Simulation summary

Q: What does r2SCAN + spin-orbit coupling give for p-type conduction in ordered In$_{0.5}$Ga$_{0.5}$F$_2$ [C2/c, #15]?
A: The Seebeck coefficient S at T = 900 K and doping concentration 1e+18 cm⁻³ is 680 μV/K, the Seebeck coefficient S at T = 900 K and doping concentration 1e+19 cm⁻³ is 482 μV/K, the Seebeck coefficient S at T = 900 K and doping concentration 1e+20 cm⁻³ is 285 μV/K and the Seebeck coefficient S at T = 900 K and doping concentration 1e+21 cm⁻³ is 99 μV/K.

Task: estimate the r2SCAN + spin-orbit coupling result for holes in alpha-quartz GeO2 [P3121] (remark: The holes are so heavy that they may hop rather than move in bands, which the calculation assumes).
Answer: Seebeck coefficient S at T = 900 K and doping concentration 1e+18 cm⁻³ 917 μV/K, Seebeck coefficient S at T = 900 K and doping concentration 1e+19 cm⁻³ 719 μV/K, Seebeck coefficient S at T = 900 K and doping concentration 1e+20 cm⁻³ 520 μV/K and Seebeck coefficient S at T = 900 K and doping concentration 1e+21 cm⁻³ 322 μV/K

Q: What does HSE06 + spin-orbit coupling give for p-type conduction in BaAu$_2$SiSe$_3$S [P1, #1]?
A: The Seebeck coefficient S at T = 900 K and doping concentration 1e+18 cm⁻³ is 541 μV/K, the Seebeck coefficient S at T = 900 K and doping concentration 1e+19 cm⁻³ is 344 μV/K and the Seebeck coefficient S at T = 900 K and doping concentration 1e+20 cm⁻³ is 160 μV/K.

Q: What does HSE06 + spin-orbit coupling give for p-type conduction in Ba$_2$V$_2$O$_7$ [P-1, #2]?
A: The Seebeck coefficient S at T = 900 K and doping concentration 1e+18 cm⁻³ is 792 μV/K, the Seebeck coefficient S at T = 900 K and doping concentration 1e+19 cm⁻³ is 593 μV/K, the Seebeck coefficient S at T = 900 K and doping concentration 1e+20 cm⁻³ is 395 μV/K and the Seebeck coefficient S at T = 900 K and doping concentration 1e+21 cm⁻³ is 195 μV/K.

Task: estimate the HSE06 + spin-orbit coupling result for holes in SnGe3Te4 [Pmn21].
Answer: Seebeck coefficient S at T = 900 K and doping concentration 1e+18 cm⁻³ 265 μV/K, Seebeck coefficient S at T = 900 K and doping concentration 1e+19 cm⁻³ 425 μV/K, Seebeck coefficient S at T = 900 K and doping concentration 1e+20 cm⁻³ 261 μV/K and Seebeck coefficient S at T = 900 K and doping concentration 1e+21 cm⁻³ 104 μV/K

Task: estimate the r2SCAN + spin-orbit coupling result for holes in TiP2O7 [Pa-3] (remark: The holes are so heavy that they may hop rather than move in bands, which the calculation assumes).
Answer: Seebeck coefficient S at T = 900 K and doping concentration 1e+18 cm⁻³ 872 μV/K, Seebeck coefficient S at T = 900 K and doping concentration 1e+19 cm⁻³ 674 μV/K, Seebeck coefficient S at T = 900 K and doping concentration 1e+20 cm⁻³ 476 μV/K and Seebeck coefficient S at T = 900 K and doping concentration 1e+21 cm⁻³ 277 μV/K

Task: estimate the r2SCAN + spin-orbit coupling result for free carriers (electrons) in Hf$_3$Ir$_5$B$_2$ [P4/mbm, #127] (remark: The undoped crystal's own electrons and holes change the coefficient by 10 μV/K or more up to 10²¹ per cm³ at 300 K, up to 10²¹ at 600 K and up to 10²¹ at 900 K, and the second set's often at heavier doping and lower temperature too. Those values hang on the overlap, and on giving electrons and holes the same relaxation time. r2SCAN can close a real gap. HSE06 gives these bands no gap).
Answer: Seebeck coefficient S at T = 900 K and doping concentration 1e+18 cm⁻³ -4 μV/K, Seebeck coefficient S at T = 900 K and doping concentration 1e+19 cm⁻³ -4 μV/K, Seebeck coefficient S at T = 900 K and doping concentration 1e+20 cm⁻³ -3 μV/K and Seebeck coefficient S at T = 900 K and doping concentration 1e+21 cm⁻³ -3 μV/K

Task: estimate the HSE06 + spin-orbit coupling result for free carriers (electrons) in Hg$_2$CdTe$_2$Se [Cmc2$_1$, #36].
Answer: Seebeck coefficient S at T = 900 K and doping concentration 1e+18 cm⁻³ -152 μV/K and Seebeck coefficient S at T = 900 K and doping concentration 1e+19 cm⁻³ -108 μV/K

Task: estimate the HSE06 + spin-orbit coupling result for p-type conduction in Ba$_2$ZnAsN [P2$_1$/m, #11].
Answer: Seebeck coefficient S at T = 900 K and doping concentration 1e+18 cm⁻³ 602 μV/K, Seebeck coefficient S at T = 900 K and doping concentration 1e+19 cm⁻³ 406 μV/K, Seebeck coefficient S at T = 900 K and doping concentration 1e+20 cm⁻³ 209 μV/K and Seebeck coefficient S at T = 900 K and doping concentration 1e+21 cm⁻³ 44 μV/K

Q: What does r2SCAN + spin-orbit coupling give for free carriers (electrons) in Sc$_2$Rh$_5$GaB$_2$ [P4/mbm, #127] (remark: The undoped crystal's own electrons and holes change the coefficient by 10 μV/K or more up to 10²¹ per cm³ at 300 K, up to 10²¹ at 600 K and up to 10²¹ at 900 K, and the second set's often at heavier doping and lower temperature too. Those values, of which some even have their sign reversed, hang on the overlap, and on giving electrons and holes the same relaxation time. r2SCAN can close a real gap. HSE06 gives these bands no gap)?
A: The Seebeck coefficient S at T = 900 K and doping concentration 1e+18 cm⁻³ is 37 μV/K, the Seebeck coefficient S at T = 900 K and doping concentration 1e+19 cm⁻³ is 37 μV/K, the Seebeck coefficient S at T = 900 K and doping concentration 1e+20 cm⁻³ is 37 μV/K and the Seebeck coefficient S at T = 900 K and doping concentration 1e+21 cm⁻³ is 32 μV/K.

Q: What does HSE06 + spin-orbit coupling give for free carriers (electrons) in Na$_3$RhH$_6$ [Pnma, #62]?
A: The Seebeck coefficient S at T = 900 K and doping concentration 1e+18 cm⁻³ is -650 μV/K, the Seebeck coefficient S at T = 900 K and doping concentration 1e+19 cm⁻³ is -452 μV/K, the Seebeck coefficient S at T = 900 K and doping concentration 1e+20 cm⁻³ is -258 μV/K and the Seebeck coefficient S at T = 900 K and doping concentration 1e+21 cm⁻³ is -93 μV/K.

Task: estimate the HSE06 + spin-orbit coupling result for free carriers (electrons) in LiSr$_2$NH$_2$ [Pnma, #62].
Answer: Seebeck coefficient S at T = 900 K and doping concentration 1e+18 cm⁻³ -775 μV/K, Seebeck coefficient S at T = 900 K and doping concentration 1e+19 cm⁻³ -577 μV/K, Seebeck coefficient S at T = 900 K and doping concentration 1e+20 cm⁻³ -380 μV/K and Seebeck coefficient S at T = 900 K and doping concentration 1e+21 cm⁻³ -190 μV/K

Task: estimate the HSE06 result for holes in SmIrSi3 [I4mm].
Answer: Seebeck coefficient S at T = 900 K and doping concentration 1e+18 cm⁻³ 7 μV/K, Seebeck coefficient S at T = 900 K and doping concentration 1e+19 cm⁻³ 7 μV/K, Seebeck coefficient S at T = 900 K and doping concentration 1e+20 cm⁻³ 8 μV/K and Seebeck coefficient S at T = 900 K and doping concentration 1e+21 cm⁻³ 7 μV/K

Q: What does HSE06 + spin-orbit coupling give for p-type conduction in Pt$_5$PbSi [P4/mmm, #123]?
A: The Seebeck coefficient S at T = 900 K and doping concentration 1e+18 cm⁻³ is -1 μV/K, the Seebeck coefficient S at T = 900 K and doping concentration 1e+19 cm⁻³ is -1 μV/K, the Seebeck coefficient S at T = 900 K and doping concentration 1e+20 cm⁻³ is 0 μV/K and the Seebeck coefficient S at T = 900 K and doping concentration 1e+21 cm⁻³ is 9 μV/K.

Task: estimate the r2SCAN + spin-orbit coupling result for electrons in CaB2S4 [Cccm].
Answer: Seebeck coefficient S at T = 900 K and doping concentration 1e+18 cm⁻³ -569 μV/K, Seebeck coefficient S at T = 900 K and doping concentration 1e+19 cm⁻³ -372 μV/K and Seebeck coefficient S at T = 900 K and doping concentration 1e+20 cm⁻³ -185 μV/K

Q: What does HSE06 + spin-orbit coupling give for holes in LiSrBS3 [Pnma]?
A: The Seebeck coefficient S at T = 900 K and doping concentration 1e+18 cm⁻³ is 778 μV/K, the Seebeck coefficient S at T = 900 K and doping concentration 1e+19 cm⁻³ is 580 μV/K, the Seebeck coefficient S at T = 900 K and doping concentration 1e+20 cm⁻³ is 382 μV/K and the Seebeck coefficient S at T = 900 K and doping concentration 1e+21 cm⁻³ is 182 μV/K.